First-principles data

With GGA-PBEsol, we obtain for the band of the O-H stretch of hydrogen-bonded OH bonded to Si (one mode per cell) at the reacting site after the step O-Hf(OMe)3* → O-HfH(OMe)2* + H2C=O (earlier: Hf(OMe)4 monomer binds at O-H and loses OMe as MeOH) on Q³ α-cristobalite SiO₂(101) surface (4.9 SiOH nm⁻²) (cell area 1.6 nm²) (remark: such values missed their lab check in r2SCAN+rVV10; another conformer than in r2SCAN+rVV10; the product may have lower forms) a harmonic vibrational frequency of 3029 cm-1. With GGA-PBEsol, we obtain for the band of the symmetric Ir-O stretch of O bonded to three Ir (one mode per cell) at the reacting site after the step MoO2Cl2 → MoOCl2* + O* on bare Ir(111) (1.0 nm² cell) (remark: such values missed their lab check in r2SCAN+rVV10; the product may have lower forms) a harmonic vibrational frequency of 532 cm-1. Calculations on the band of the Ga-F stretch of F bonded to Ga and W (mixed with the Zn-O stretch of OH bonded to two Zn; one mode per cell) at the reacting site after the step O-H* + WF6 → O-WF5* + HF on amorphous InGaZnO4 with 6.9 OH per nm² (1.2 nm² cell) with r2SCAN+rVV10 (remark: such values missed their lab check in r2SCAN+rVV10; one small patch, and a learned potential made the glass; the product may have lower forms; less sure, as it couples to atoms that were held) yield a harmonic vibrational frequency of 470 cm-1 and a harmonic wavenumber after deuteration (H → D) of 471 cm-1. Calculations on the band of the symmetric C-H stretch of CH3 bonded to Si (3 modes per cell) at the reacting site after the step SiMe3(NMe2) → SiMe3* + NMe2* on bare buckled-dimer Ge(100)-p(2×2) surface (cell area 1.3 nm²) with rev-vdW-DF2 (remark: the product may have lower forms) yield an intensity-weighted band center in the harmonic approximation of 2916 cm-1. Calculations on the band of the rock of NH2 bonded to Si (mixed with the motion of the slab's own bonds; 7 modes per cell) at the reacting site before the step N-H* + MoCl5 → N-MoCl4* + HCl on β-Si3N4(0001) with 6.0 NH2 and 6.0 NH per nm² (1.5 nm² cell) with r2SCAN+rVV10 (remark: such values missed their lab check in r2SCAN+rVV10) yield an intensity-weighted band center in the harmonic approximation of 877 cm-1 and a harmonic wavenumber after deuteration (H → D) of 702 cm-1. With rev-vdW-DF2, we obtain for the band of the rock of CH3 bonded to Ga (mixed with the rock of CH3 bonded to Si; the highest in wavenumber of 3 such; one mode per cell) at the reacting site after the step Ga(CH3)3(g) → Ga(CH3)2* + CH3* (at two bonded surface atoms (bare Si and bare Si)) on otherwise H-terminated Si(110) (cell area 1.3 nm²) (remark: the product may have lower forms) a harmonic vibrational frequency of 757 cm-1. With rev-vdW-DF2, we obtain for the band of the bend of CH bonded to two C, Mo and Pt (mixed with the rock of CH3 bonded to C; bend of CH bonded to two C and three Mo; one mode per cell) at the reacting site after the step Pt(MeCp)Me3 → Pt(MeCp)Me2* + Me* on bare Mo(110) (1.1 nm² cell) (remark: such values missed their lab check in r2SCAN+rVV10; other bonds also changed, which the equation doesn't show; the product may have lower forms) a harmonic vibrational frequency of 1011 cm-1. With HSE06 at r2SCAN's lattice, we obtain for a V_O-Hᵢ pair in wurtzite BeO (space group P6₃mc) (charge -3, C1 symmetry, local vibrational mode: the 3rd highest of 3, a bend or wag of H across its bonds to Be and Be) a harmonic mode frequency ω (104-site supercell, Brillouin zone sampled at one point) of 1148 cm-1. Calculations on the band of the bend of OH bonded to two Al (the 3rd highest in wavenumber of 7 such; one mode per cell) at the reacting site before the step O-H* + (O)2MoF4* → (O)3MoF3* + HF (earlier: MoF6 binds at O-H and loses F as HF, then the grafted group loses F as HF to another O-H) on hydroxylated α-Al₂O₃(0001) surface with 15.3 bridging OH groups per nm² (cell area 1.4 nm²) with r2SCAN+rVV10 (remark: such values missed their lab check in r2SCAN+rVV10) yield a harmonic vibrational frequency of 898 cm-1. Calculations on the band of the C-C stretch of CH2 bonded to C and two Ru (mixed with the scissor of CH2 bonded to C and two Ru; one mode per cell) at the reacting site after the step Et* → CH2=CH2* + H* (earlier: Et is adsorbed alone) on Ru(0001) with no preadsorbed species (cell area 1.0 nm²) with rev-vdW-DF2 (remark: such values missed their lab check in r2SCAN+rVV10; the product may have lower forms) yield a harmonic vibrational frequency of 1065 cm-1. With rev-vdW-DF2, we obtain for the band of the antisymmetric Hf-O stretch of O bonded to three Hf (mixed with the skeletal bend at Hf bonded to six O; skeletal bend at Hf bonded to seven O; the higher in wavenumber of 2 such; one mode per cell) at the reacting site before the step O-H* + O-HfCl3* → (O)2HfCl2* + HCl (earlier: HfCl4 binds at O-H and loses Cl as HCl; one surface proton had also moved) on hydroxyl-covered monoclinic HfO₂(001) with 7.6 bridged OH groups per nm² (cell area 1.1 nm²) (remark: such values missed their lab check in r2SCAN+rVV10) a harmonic vibrational frequency of 619 cm-1. With RPBE, we obtain for a N_S-V_S pair in 2H-WS₂ (2H polytype, at the measured lattice, charge -1, C1 symmetry, local vibrational mode: the 3rd highest of 4) a harmonic frequency of 533 cm-1. With r²SCAN, we obtain for a V_As-Hᵢ pair in GaAs (charge 0, Cs symmetry, local vibrational mode: the 2nd highest of 3, a bend or wag of H across its bond to Ga) (remark: the cell may be too small; less sure, as it changed much with one k-point) a harmonic frequency of 532 cm-1 and a wavenumber ν̃ in the harmonic approximation for ²H on the defect's H site of 383 cm-1. Calculations on a N_O-V_O pair in ZnO (charge +1, Cs symmetry, local vibrational mode: the highest of 3 found about its light atoms) with RPBE at r2SCAN's lattice (remark: its lab check passed, but had no case like this) yield a harmonic frequency of 698 cm-1. Calculations on a P_Si-Fᵢ pair in zinc-blende SiGe (an ordered alloy, charge 0, Cs symmetry, local vibrational mode: the 2nd highest of 7, mostly of atoms other than the defect's F and P) with RPBE at r2SCAN's lattice yield a harmonic mode frequency ω (64-site supercell, Brillouin zone sampled at one point) of 424 cm-1. Calculations on the band of the in-plane vibration of H bonded to three Rh (the higher in wavenumber of 2 such; one mode per cell) at the reacting site before the step NMe2* + H* → HNMe2 (earlier: HNMe2 dissociates at a bond to H) on bare Rh(111) (1.0 nm² cell) with r2SCAN+rVV10 (remark: such values missed their lab check in r2SCAN+rVV10) yield a harmonic vibrational frequency of 848 cm-1 and a harmonic wavenumber after deuteration (H → D) of 600 cm-1.